Calculated properties

compound; space group; case; expt.; method; remark; result
YBiO2I2; P4mm, #99; (001) in-plane biaxial strain of +1%; -; rVV10; -; lowest zone-center optical phonon frequency (negative if imaginary) 43.58 cm-1
LiGaSSe; I2_12_12_1, #24; -; -; DFT-PBEsol; without LO-TO splitting; ω_max(Γ) 372 cm-1
In4Al2P3Sb3; P3m1, #156; [11-20] axis strained uniaxially by +1.6%; -; r²SCAN+D3(BJ); -; volume per atom 28 A^3/atom
NiAu5Pd2; C222, #21; -; -; HISS; -; volume per atom 16 A^3/atom
inverse perovskite potassium auride oxide; -; -; -; DFT-HSE06; -; calculated band-gap energy 1.5 eV
In2Al2PSbAs2; Pm, #6; -; -; r²SCAN+D4; -; average electron effective mass 0.12 mₑ
BaCaMgAu2; I-4m2, #119; -; -; PET-OMAD-S (machine-learned potential); -; "Hill shear modulus 14.15 GPa; E_Hill 38.20 GPa; elastic stiffness coefficient c11 55.41 GPa; elastic stiffness coefficient c12 35.58 GPa; elastic stiffness coefficient c13 32.82 GPa; elastic stiffness coefficient c33 68.97 GPa"
TiW2Sb; P42/mmc; -; -; DFT-PBEsol; -; "mean density of states in a window of roughly ±0.2 eV centred on E_F 0.512 states/eV per atom; Hill shear modulus 108.8 GPa; E_Hill 280.6 GPa; elastic stiffness coefficient c11 442.5 GPa; elastic stiffness coefficient c12 104.8 GPa; elastic stiffness coefficient c13 132.9 GPa"
LiZrSe2; P-3m1, #164; +1.5% [0001] uniaxial strain, lateral dimensions fixed; -; HSEsol; without LO-TO splitting; ω_max(Γ) 321 cm-1
Cd3HgS4; Amm2; -; -; DFT (LDA); -; calculated band-gap energy 0.7 eV
W2GaC; P6_3/mmc, #194; at a pressure of 6 GPa; -; DFT-HSE06; -; volume per atom 13 A^3/atom
ZrPtSe2Te2; P3m1, #156; -; -; rVV10; -; lowest zone-center optical phonon frequency (negative if imaginary) 27.32 cm-1
Pd6CuAu2Zn3; Cmmm, #65; -; -; DFT-HSE06; -; volume per atom 15 A^3/atom
Pt6InSi; P4/mmm, #123; -; -; HISS+SOC; -; mean density of states in a window of roughly ±0.2 eV centred on E_F 0.321 states/eV per atom
Pb2Si3C4Ge; R3m, #160; at a pressure of 6 GPa; -; PET-OMat-S (machine-learned potential); -; lowest zone-center optical phonon frequency (negative if imaginary) 47.63 cm-1
rutile stannic oxide; -; (110) in-plane biaxial strain of +1.2%; unstrained SnO2 (tetragonal, P42/mnm): band gap 3.6 eV; DFT-PBEsol; -; calculated band-gap energy 0.7 eV